{"formula": "reaction Rh(MeCp)(chd)* + O* → Rh(MeCp)* + cyclo[CH(O)CHCH2CH2CHCH]* on Rh(211) precovered with 7.9 O per nm²", "case": "1.78 nm² cell, chd: 1,3-cyclohexadiene", "xc": "r2SCAN+rVV10//rev-vdW-DF2", "remark": "the same calculation in rev-vdW-DF2 missed its lab check on clean surfaces' barriers; the energy of spin polarization is rev-vdW-DF2's; the layer rearranges into a higher form than its reference, and a lower one may exist; the barrier may be too low, as DFT didn't follow the whole path; an earlier saddle may be higher; the slab's lower magnetic state isn't used; it binds differently on the clean surface; the clean surface's cell may differ in width", "ΔΔE_TS (covered − clean, each vs. gas phase) [eV]": 2.45}
{"formula": "reaction Ir(hfac)(CO)2* → Ir(CO)2* + hfac* on Ir(111) precovered with 1.2 hfac per nm²", "case": "1.61 nm² cell, hfac: hexafluoroacetylacetonate", "xc": "optB88-vdW//rev-vdW-DF2", "remark": "the same calculation in rev-vdW-DF2 missed its lab check on clean surfaces' barriers; the barrier may be too high, as the path starts above the reactants' lowest state; DFT didn't follow the whole path; the clean surface's value is doubtful; it binds differently on the clean surface", "ΔΔE_TS (covered − clean, each vs. gas phase) [eV]": 0.36}
{"formula": "the reaction MoCp2Cl2* → Mo(cyclo[CCHCHCHCH])CpCl2* + H* on Mo(110) precovered with 9.1 NH per nm²", "case": "1.75 nm² cell", "xc": "optB88-vdW//rev-vdW-DF2", "remark": "the same calculation in rev-vdW-DF2 missed its lab check on clean surfaces' barriers; the layer has a lower arrangement that the search missed; the layer rearranges into a higher form than its reference, and a lower one may exist; the barrier may be too low, as DFT didn't follow the whole path; it binds differently on the clean surface", "ΔΔE_TS (covered − clean, each vs. gas phase) [eV]": 1.33}
{"formula": "dissociation of adsorbed CH3CH2OH into CH3CHOH* and H* on Ru(0001) bearing 1.3 hexafluoroacetylacetonate per nm²", "case": "1.59 nm² cell, hfac: hexafluoroacetylacetonate", "xc": "r2SCAN+rVV10//rev-vdW-DF2", "remark": "the same calculation in rev-vdW-DF2 missed its lab check on clean surfaces' barriers; the clean surface's cell may differ in width", "ΔΔE_TS (covered − clean, each vs. gas phase) [eV]": -0.28}